DFT results

Crystal, Space group, Case, Method, Surface energy γ [J/m²]
orthorhombic CCrV(120) slab, P2₁2₁2, -, r²SCAN, 2.9
Ca3UO6, P21/c, (010) surface, r²SCAN, 1.1
cubic MgTh(310) slab, Pm-3m, -, r²SCAN, 1.1
VFe4Co, P3m1, (10-10) surface, r²SCAN, 2.8
tetragonal SbTe₃(110) slab, P4/mmm, -, r2SCAN+rVV10, 0.3
ThMnCo4, P-6m2, (11-21) surface, r²SCAN, 1.9
hexagonal B₂Co₁₃Pr₃(10-10) slab, P6/mmm, -, r²SCAN, 1.8
triclinic CrLiMo₂O₈(100) slab, P-1, -, r2SCAN+U, 0.5
rhombohedral KLuO₂(10-14) slab, R-3m, -, r²SCAN, 0.7
CrB-type AlHf(061) slab, -, -, r²SCAN, 2.0
orthorhombic N₂Ti₃(001) slab, Immm, -, r²SCAN, 1.8
KCo4Sb12, Im-3, (301) surface, r²SCAN, 0.8
orthorhombic GeO₂(100) slab, Fdd2, -, r²SCAN, 0.8
orthorhombic AuNSr₂(010) slab, Cmcm, -, r²SCAN, 0.5
tetragonal AgInS₄Si(100) slab, I-4, -, r2SCAN+rVV10, 0.6
tetragonal Ga₂Mn(110) slab, P4/mmm, -, r²SCAN, 1.2
FeCo3, Fm-3m, (331) surface, r²SCAN, 2.6
orthorhombic Er₂FeGe₄(001) slab, Amm2, -, r2SCAN+rVV10, 1.4
orthorhombic Cu₂MgSe₄Si(120) slab, Pmn2₁, -, r²SCAN, 0.3
Sc2InN, P63/mmc, (10-12) surface, r²SCAN, 1.4
HfZr2N4, Pnma, (101) surface, r²SCAN, 1.7
orthorhombic AuSi(100) slab, Cmcm, -, r²SCAN, 0.7
SrZn2P2, P-3m1, (0001) surface, r²SCAN, 0.6
cubic InLa₂Te(331) slab, Fm-3m, -, r²SCAN, 0.5
rhombohedral BiSn₃Te₄(10-17) slab, R-3m, -, r2SCAN+rVV10, 0.2
AgHg2AlTe4, I-4, (001) surface, r²SCAN, 0.3
orthorhombic LuNiO₃(11-3) slab, -, -, r²SCAN, 1.5
trigonal K₂Mg₂O₇Si₂(10-12) slab, P-31m, -, r²SCAN, 1.1
CaScO(BO3), Pnma, (210) surface, r²SCAN, 0.8
YScO2, R-3m, (10-11) surface, r²SCAN, 1.3
cubic HfZn(110) slab, Pm-3m, -, r2SCAN+rVV10, 2.2
hexagonal C₂GeTa₃(10-11) slab, P6₃/mmc, -, r²SCAN, 1.9